Calculated properties

We ran r2SCAN molecular dynamics on a lattice Ga atom given an initial recoil energy in GaN (P6_3mc) (wurtzite, coordinated by 4 N, 192-atom supercell at 0 K, recoil direction about 3° from [0001] and 3° from the direction to a bonded neighbor, impact parameter 0.1 Å with the N atom 1.9 Å ahead) (remark: not checked against measurements; from the kinematics of one head-on collision with a free atom) and found that its threshold Xe ion energy for any lasting displacement damage is 45.2 eV and its minimum incident electron energy to transfer the threshold displacement energy (any surviving defect) is 751 keV.
We ran r2SCAN molecular dynamics on a lattice F atom given an initial recoil energy in AlF3 (α-AlF3, 2 Al neighbours, 176-atom supercell at 0 K, PKA direction ≈3° from [-1010], 78° from the closest bond direction, impact parameter 0.2 Å with the F atom 3.4 Å ahead) (remark: not checked against measurements; from the kinematics of one head-on collision with a free atom) and found that its threshold Xe ion energy for any lasting displacement damage is 44.6 eV and its minimum incident electron energy to transfer the threshold displacement energy (any surviving defect) is 149 keV.
When a recoiling N atom in Si2N2O (sinoite structure, axes c < b < a, bonded to 3 Si, 200-atom cell at 0 K, kicked along [0.24 -0.08 -1], 35° from pointing at a bonded neighbour, on a line that passes 1.0 Å from the Si atom 1.4 Å ahead) is calculated with r2SCAN molecular dynamics (remark: this method missed its lab check in oxides; from the kinematics of one head-on collision with a free atom), the threshold Xe ion energy for any lasting displacement damage is 56.5 eV and the minimum incident electron energy to transfer the threshold displacement energy (any surviving defect) is 113 keV.
When a lattice C atom given an initial recoil energy in CSi (P6_3mc) (4H structure, 0 K, supercell of 192 atoms, struck atom 4-fold coordinated by Si on one of the symmetry-distinct sites, initial velocity ≈3° from [0001] and 68° from the line to a bonded atom, aimed 0.2 Å wide of the Si atom 3.1 Å down the path) is calculated with r2SCAN molecular dynamics (remark: not checked against measurements; from the kinematics of one head-on collision with a free atom), the threshold Xe ion energy for any lasting displacement damage is 303 eV and the minimum incident electron energy to transfer the threshold displacement energy (any surviving defect) is 373 keV.
When a lattice O atom given an initial recoil energy in GaInO4Zn (Ga/Zn-ordered layered cell with b shortest and c longest, coordinated by 1 Ga and 3 In, 182-atom cell, 0 K, kick direction [1 -0.25 -0.31], 65° off the closest bond direction, missing the O atom 4.5 Å downrange by 0.7 Å) is calculated with r2SCAN molecular dynamics (remark: this method missed its lab check in oxides; may be off, as a trajectory didn't conserve energy well; may depend on the k-points and the cell's size; from the kinematics of one head-on collision with a free atom), the threshold Xe ion energy for any lasting displacement damage is 32.3 eV and the minimum incident electron energy to transfer the threshold displacement energy (any surviving defect) is 84.2 keV.
We ran r2SCAN molecular dynamics on a recoiling As atom in AlAs (F-43m) (bonded to 4 Al, 144-atom cell at 0 K, kicked about 3° off [100], 52° from pointing at a bonded neighbour, on a line that passes 1.9 Å from the Al atom 4.3 Å ahead) (remark: not checked against measurements; from the kinematics of one head-on collision with a free atom) and found that its threshold Xe ion energy for any lasting displacement damage is 13.5 eV and its minimum incident electron energy to transfer the threshold displacement energy (any surviving defect) is 324 keV.